Q: What does PBEsol give for trigonal Nb4V2C3 (niobium vanadium carbide) (P31m) (remark: without LO-TO splitting)?
A: The highest Γ-point phonon frequency is 701 cm^-1.

Task: estimate the HSE06 result for Pd2PtAl3 (P4/mmm).
Answer: electronic density of states near the Fermi level (within about 0.2 eV) 0.257 states/eV per atom, G_VRH 53.07 GPa, VRH Young's modulus 144.7 GPa, c11 207.4 GPa, c12 166.6 GPa and c13 154.5 GPa

Q: What does PBEsol give for monoclinic GaAl2N2P (Cm) (remark: without LO-TO splitting)?
A: The highest Γ-point phonon frequency is 673 cm^-1.

Q: What does PBEsol give for monoclinic Al4Si4As3P (Cm)?
A: The volume is 21.6 Å³ per atom.

Q: What does OFR2 give for TaTi3CN (Imm2)?
A: The electronic density of states near the Fermi level (within about 0.2 eV) is 0.433 states/eV per atom.

Task: estimate the rVV10 result for monoclinic copper dialuminide (P21/m).
Answer: electronic density of states near the Fermi level (within about 0.2 eV) 0.304 states/eV per atom

Q: What does PBEsol give for rhombohedral Pb7S5Se2 (R3m)?
A: The formation energy from the elements is -0.42 eV/atom.

Task: estimate the PBEsol result for ZnZrO3 (R-3).
Answer: static k value 22.8

Task: estimate the BEEF-vdW result for tetragonal ScPt6In intermetallic (P4/mmm).
Answer: electronic density of states near the Fermi level (within about 0.2 eV) 0.725 states/eV per atom

Task: estimate the HSE06 result for trigonal CoIr2 intermetallic (P-3m1).
Answer: volume 13.6 Å³ per atom

Task: estimate the HISS result for orthorhombic Ca4MgTe3S2 (Imm2).
Answer: theoretical bandgap energy 2.83 eV

Q: What does MS2 give for Ge5C (P21)?
A: The electronic density of states near the Fermi level (within about 0.4 eV) is 0.284 states/eV per atom.

Q: What does PBEsol give for monoclinic InAg2Bi intermetallic (Pm) (8 GPa)?
A: The volume is 20.2 Å³ per atom.

Task: estimate the mBJ result for monoclinic In2GaAsPSb (Cm) (+3.38% shear deformation between [100] and [010]).
Answer: theoretical bandgap energy 0.51 eV

Task: estimate the r2SCANh result for trigonal MgHg2Zn3Se6 (magnesium mercury zinc selenide) (P3m1).
Answer: volume 25.4 Å³ per atom

Q: What does MS1 give for BaVSbO6 (P312)?
A: The effective mass of electrons is 1.03 m_e.

Q: What does r2SCAN give for HfTiVSi6 (Cm)?
A: The formation energy from the elements is -0.28 eV/atom.

Q: What does r2SCAN give for hexagonal RbAuI2 (rubidium gold iodide) (P63/mmc)?
A: The static k value is 3.6.

In the lab, CuInS2 (tetragonal, I-42d) shows a band gap of 1.5 eV (direct).
Task: estimate the sX-LDA result for rhombohedral copper indium sulfide (R3m).
Answer: theoretical bandgap energy 0.00 eV

Task: estimate the r2SCAN result for monoclinic CsRb2InBr4 (cesium rubidium indium bromide) (P2/m) (uniaxially strained by +1.2% along [010]).
Answer: volume 42.2 Å³ per atom

Task: estimate the PBEsol result for monoclinic Sc2InYN4 (scandium indium yttrium nitride) (P2/m) (remark: doubtful).
Answer: average lattice thermal conductivity at room temperature 9.528 W/(m·K) and average lattice thermal conductivity of the isotopically pure crystal at room temperature 9.532 W/(m·K)

Q: What does PET-OMAD-S (machine-learned potential) give for Ni2GaAl (Fm-3m)?
A: The incompressibility is 156 GPa.

Task: estimate the LDA result for triclinic Cu2InAlSeS3 (P1) (remark: doubtful: it includes the strain energy of another functional's geometry).
Answer: ΔH_mix relative to Cu2InAlS4 (I-4) and Cu2InAlSe4 (I-4) 3.582 meV/atom

Q: What does HSE06 give for tetragonal In2SbS (P4/mmm) (remark: doubtful)?
A: The Fermi velocity averaged over the Fermi surface is 10.72 10⁵ m/s.